amorphous SiO₂ surface at a coverage of 4.1 OH per nm², Cl atom (in Cl2Ge; bonded to Ge; one of 2 alike) of the adsorbed product of the step O-H* + O-GeCl3* → (O)2GeCl2* + HCl (earlier: GeCl4 binds at O-H and loses Cl as HCl), θ = 0.69 nm⁻² | HSE06 ΔSCF on r2SCAN+rVV10 geometries (remark: not checked against measurements; one small patch, and a learned potential made the glass; the surface is metastable, as it has a lower form; the product may have lower forms) | chemical shift ΔEb of the chlorine 2p3/2 binding energy relative to chlorine bonded to germanium in GeCl₄ vapour -0.66 eV
non-crystalline GeSe, reaction Ge-Ge + HF → Ge-F + H-Ge of one molecule with one Ge-Ge bond, representative site, bond length 2.55 Å, first shell of attacked Ge: 2 Se + 2 Ge, first shell of leaving Ge: 3 Se + 1 Ge at 105°, 115°, 132° to the bond | r2SCAN on r2SCAN+rVV10 geometries (remark: not checked against measurements; a learned potential made the glass) | energy of the unreacted molecule adjacent to the bond vs. the isolated molecule and guest-free glass 0.40 eV
the reaction C6H6* → cyclo[CCHCHCHCHCH]* + H* on Mo/Si-terminated tetragonal MoSi2(110) | harmonic transition-state theory on optB88-vdW//rev-vdW-DF2 (remark: the same calculation in rev-vdW-DF2 missed its lab check on barriers) | log10 of the forward rate constant in s⁻¹ at 200 °C 3.9 | log10 of the forward rate constant in s⁻¹ at 300 °C 5.3 | log10 of the forward rate constant in s⁻¹ at 400 °C 6.2 | log₁₀(k_−1/s⁻¹), reverse step, per site with θ = 1 for each reacting adsorbate, T = 300 °C 7.0 | log10 γ at 300 °C, γ = reaction probability per gas-surface collision -3.4
ZB GaAs, Te_As–Si_As complex, charge 0, Cs symmetry, local vibrational mode: the 2nd highest of 3 | r²SCAN | kinetic energy distribution (KED) fraction for the Si atom in the defect 0.79 | greater of the fractional contributions to the mode kinetic energy from the 2 Ga neighbours 2.37 Å away from the Si of the defect 0.10 | squared amplitude of the normalised mass-weighted eigenvector on a Ga atom 2.37 Å from the defect Si, smaller of 2 such values 0.10 | angle between ⟨110⟩ and the displacement of the defect Si atom 0 degrees